According to r²SCAN+rVV10, a Cl atom (bonded to P; one of 3 alike) of intact adsorbed PCl3 on bare NiAl(110) (coverage 1.08 per nm²) (remark: at best metastable, as a reacted form is lower) has a d_Cl-P of 2.08 Å and a height above the topmost non-hydrogen atom of the adsorbate-free surface of 3.1 Å.
According to r²SCAN+rVV10, a Cl atom (bonded to P; one of 3 alike) of intact adsorbed PCl3 on bare Si(100), with buckled dimers (p(2×2)) (coverage 0.85 per nm²) (remark: at best metastable, as a reacted form is lower) has a d_Cl-P of 2.01 Å and a height above the topmost non-hydrogen atom of the adsorbate-free surface of 2.8 Å.